Calculated properties

| crystal | system | functional | BE of occupied level 1 (levels counted from the highest, degeneracies grouped) [eV] |
|---|---|---|---|
| gaseous InH2(OH) | name: dihydrido(hydroxo)indium | G0W0@ωB97X-D3(BJ)//ωB97X-D3(BJ) | 10.8 |